With r2SCAN, we obtain for Mg2CuSi2 (C2/m) a first-neighbor distance r(Si–Si) of 2.34 angstrom, a minimum Cu–Si interatomic distance of 2.35 angstrom and a minimum Mg–Si interatomic distance of 2.77 angstrom.